Computed values

compound & space group & case & method & remark & result \\
\hline
splitting of N2H4* into 2 NH2* on the rhodium (111) facet bearing an acetylacetonate (acac) adlayer of 1.3 ligands per nm² & - & 1.57 nm² cell, acac: acetylacetonate & optB88-vdW//rev-vdW-DF2 & the same calculation in rev-vdW-DF2 missed its lab check on clean surfaces' barriers; the clean surface's cell may differ in width & ΔE_a,app (covered − clean), with gas-phase reference states -0.15 eV \\
diamond cubic Si & Fd-3m & interstitial C, charge -1, spin 1/2, about Cs symmetry, nucleus: Si with 4 Si at 2.33 to 2.36 Å, 5.49 Å from the atom with the most spin, mean of 2 alike & PBEsol on HSE06 geometries & - & net unpaired spin inside the atomic Voronoi polyhedron 0.008 electrons \\
aqueous cleavage of the Si-C bond of Si(OH)3-CH2Cl (a cluster model of a low-k film, as made or after a plasma) by OH⁻ & - & associative attack at 1 molar etchant, with 3 more water molecules included explicitly & DLPNO-CCSD(T)/CBS//B3LYP-D4 plus ωB97M-V/SMD solvation & this method missed its lab check & Δ‡G at 25 °C (greatest increase from the reactants or any preceding local minimum) 93.6 kJ mol⁻¹; log10 of the reaction rate per bond in 1/s from the Eyring equation at 25 °C with 1 M etchant -3.6 \\
a-HfO2 (6.7 OH/nm²) & - & bis(cyclopentadienyl)dimethylhafnium adsorbed on a full inhibitor layer of butanethiol (bound by BuSH + OH* → C4H9S* + H2O; 3.3 per nm²), less one molecule per cell,, 1.19 nm² supercell & HSE06-D3(BJ)//r2SCAN+rVV10 & not checked against measurements; one patch of a glass that a learned potential made & molecular adsorption energy, E(surface + molecule) − E(surface) − E(molecule) -0.91 eV \\
a-In–Ga–Zn–O with cation ratio In:Ga:Zn = 5:1:6 & - & In atom (with a share of the trapped electrons; neighbours O at 2.14, 2.17 and 2.18 Å; nearest metal In at 3.07 Å; 1.49 Å from the defect) at an O vacancy (charge 0; the missing O was bonded to 4 In; nearest metals In at 1.5 Å, In at 2.1 Å, In at 2.2 Å, In at 2.6 Å and Zn at 3.7 Å) & LAK ΔSCF on r2SCAN geometries & not checked against measurements; a learned potential made the glass & In 3d core-level binding energy shift relative to the In average in the defect-free film -0.33 eV \\
D022 tantalum trialuminide & - & (101)-oriented D0_22 single crystal, current in the (101) plane at 90° to [010], completely diffuse boundary scattering at the surfaces & r2SCAN + a Boltzmann size-effect model & not checked against measurements; its bulk resistivity comes from a calculation that missed its lab check & electrical resistivity at T = 295 K for a square cross-section interconnect line with 5 nm width 126 μΩ·cm; electrical resistivity at T = 295 K for a square cross-section interconnect line with 10 nm width 79.3 μΩ·cm; electrical resistivity at T = 295 K for a square cross-section interconnect line with 20 nm width 53.8 μΩ·cm \\
bare RuAl (110) substrate & - & C atom (bonded to 3 H and C; one of 2 alike) of intact adsorbed tricarbonyl(2,3-dimethylbutadiene)ruthenium, adsorbed at an areal density of 1.00/nm² & r2SCAN+rVV10 & at best metastable, as a reacted form is lower & length of the shortest carbon–hydrogen bond 1.09 Å; maximum bond distance r_max(C–H) 1.10 Å; d(C–C) 1.50 Å; height h above the top non-H atom of the adsorbate-free slab 4.8 Å \\
CH2CHCC* → CHCHCC* + H* on Al/Ir-terminated IrAl(110) & - & - & rev-vdW-DF2 & this method missed its lab check & reaction barrier measured from the adsorbed reactant 0.44 eV \\
a-Al2O3 (7.2 OH/nm²) & - & bis(cyclopentadienyl)dihydridomolybdenum adsorbed on a full inhibitor layer of acetic acid (bound by AcOH + OH* → C2H3O2* + H2O; 5.4 per nm²), less one molecule per cell,, lateral cell area 1.11 nm², under 10 Pa of gas & transition-state theory on HSE06-D3(BJ)//r2SCAN+rVV10 & not checked against measurements; one patch of a glass that a learned potential made; the reference layer relaxed to a lower form; the slab has a lower form; with estimated vibrations & log₁₀ of the equilibrium fractional surface coverage of the undissociated molecule at 250 °C, reactions excluded -5.7 \\
4H-silicon carbide & - & C_i-H_i pair, lowest-energy configuration for each charge state & r2SCAN & not checked against measurements & lowest principal value of the defect elastic dipole, q = +1, Fermi energy at the valence-band maximum (expansion positive) 11.8 eV; middle of the three eigenvalues of the elastic dipole P, charge state q = +1, Fermi level pinned at the VBM, P > 0 for expansion 15.3 eV; largest principal elastic dipole component, q = +1, Fermi level referenced to and set at the VBM (positive sign for lattice dilation) 30.9 eV \\
amorphous InGaZnO4 of low density (5.24 g/cm³) & - & Zn atom (bonded to 4 O at 1.96 to 2.01 Å), defect-free, quenched sample 8 & r2SCAN & such values missed their lab check; a learned potential made the glass & nuclear quadrupole coupling constant C_Q of ⁶⁷Zn 22.8 MHz; electric field gradient asymmetry parameter 0.21 \\
adsorbate-free Mo (110) facet & - & surface Mo atom (bonded to 10 Mo, and to O and C of the adsorbate; 0.1 Å above the adsorbate-free surface's top heavy atom) beside the adsorbed product of the step Cu(acac)2 → Cu(acac)* + acac*, adsorbed at an areal density of 0.89/nm² & r2SCAN ΔSCF on r2SCAN+rVV10 geometries & its lab check passed, but had no case like this; the product may have lower forms & Mo 3d5/2 binding energy (referenced to the Fermi level, calibrated to one measured line) 227.90 eV; Mo 3d5/2 relative binding energy (substrate line set to zero) 0.00 eV; Mo 3d5/2 CLS in the initial-state approximation, relative to the substrate peak 0.11 eV; final-state relaxation term in BE(Mo 3d5/2) − BE(substrate Mo 3d5/2) -0.11 eV \\